{"compound": "Ga vacancy near the interface of Al2O3 on GaN(0001)", "system": "3.4 Å into the GaN from interface 1 (Ga-face (0001) GaN against Al₂O₃), site bonded to 4 N", "method": "HSE06 hybrid DFT", "remark": "one site in one model; a metastable level; this method missed its lab check", "(0/-1) charge transition level above the VBM of GaN [eV]": 1.56, "CTL (0/-1) depth below the GaN CBM [eV]": 1.65, "Fermi level above the amorphous Al₂O₃ VBM at which charge states 0 and -1 have equal formation energy [eV]": 1.95, "trap level (0/-1) below EC of a-Al₂O₃ [eV]": 3.49, "(-1/-2) charge transition level above the VBM of GaN [eV]": 1.82, "CTL (-1/-2) depth below the GaN CBM [eV]": 1.39}
{"compound": "an N vacancy near the interface of SiO2 on the polar faces of GaN", "system": "5.9 Å into the GaN from interface 2, the N face, (000-1), of GaN against SiO2, at a site bonded to 4 Ga", "method": "TASK", "remark": "one site in one model; one charge is only metastable; the same calculation in HSE06 missed its lab check", "(+2/+1) charge transition level above the VBM of GaN [eV]": -0.11}